First-principles data

r²SCAN gives the Σ15 (5-12)[11-2] symmetric tilt grain boundary in fluorite CoSi2 (remark: not checked against measurements; a lower structure may exist) a grain-boundary energy γGB of 1.433 J/m² and an excess volume per area, ΔV/A of 0.24 Å.

GGA-PBEsol gives the 70°-misoriented asymmetric (1 -1 0)/(5 -1 -12) grain boundary in C11b-phase MoSi2 (remark: not checked against measurements) a grain-boundary energy γGB of 1.73 J/m².

RPBE predicts that the WC-type WC (20-25) twin boundary (remark: not checked against measurements; a lower structure may exist) has a grain-boundary energy, γGB of 2.672 J/m².

GGA-PBEsol predicts that the Σ11 (113) twin boundary in B20 CoSi (remark: not checked against measurements) has a grain-boundary energy, γGB of 1.222 J/m².

GGA-PBEsol predicts that the Σ5 (310)[001] symmetric tilt grain boundary in rock-salt HfN (remark: not checked against measurements; a lower structure may exist) has a grain-boundary energy, γGB of 2.006 J/m².

HSE gives the (311) twin boundary in rutile TiO2 (remark: not checked against measurements; may depend on the cell's size) a grain-boundary energy, γGB of 0.447 J/m².

GGA-PBEsol gives the Σ7 (321)[-111] symmetric tilt grain boundary in CsCl-type RhAl (remark: not checked against measurements) a grain-boundary energy, γGB of 1.293 J/m².

GGA-PBEsol gives the Σ21 (111) twist grain boundary in rock-salt TiN (remark: not checked against measurements) a grain-boundary energy, γGB of 1.855 J/m².

r²SCAN gives the Σ83 (119)[1-10] symmetric tilt grain boundary in fluorite NiSi2 (remark: not checked against measurements) a grain-boundary energy γGB of 0.9 J/m² and an excess volume per area, ΔV/A of 0.32 Å.

RPBE predicts that the Σ21 (4-21)[11-2] symmetric tilt grain boundary in fcc Ir (remark: the same calculation in r2SCAN missed its lab check) has a grain-boundary energy, γGB of 1.606 J/m².

r²SCAN gives the (11-24)[1-100] symmetric tilt GB in hcp Hf (remark: this method missed its lab check; may include another fault beside the boundary; a lower structure may exist; may depend on the cell's size; the boundary is a wide layer) a grain-boundary energy γGB of 0.623 J/m² and an excess volume per area, ΔV/A of 0.14 Å.

GGA-PBEsol predicts that the (3 1 -7)/(-1 -5 7) asymmetric boundary (θ = 107°) in the C54 phase of TiSi2 (with a the shortest axis and c the longest) (remark: not checked against measurements) has a grain-boundary energy γGB of 1.44 J/m².

RPBE gives the Σ49 (9-14)[11-2] symmetric tilt grain boundary in fcc Cu (remark: the same calculation in r2SCAN missed its lab check) a grain-boundary energy, γGB of 0.839 J/m².

GGA-PBEsol predicts that the (120) twin boundary of NiSi in its MnP-type structure (remark: not checked against measurements) has a grain-boundary energy, γGB of 1.156 J/m².

r²SCAN gives the Σ9 (552)/(-1-12)[1-10] asymmetric tilt grain boundary in CsCl-type NiAl (remark: not checked against measurements; may depend on the cell's size) a grain-boundary energy γGB of 1.248 J/m² and an excess volume per area, ΔV/A of 0.35 Å.

r²SCAN gives the Σ13 (510)[001] symmetric tilt grain boundary in rock-salt MgO (remark: not checked against measurements) a grain-boundary energy, γGB of 1.696 J/m² and a GB excess volume per unit area of 1.26 Å.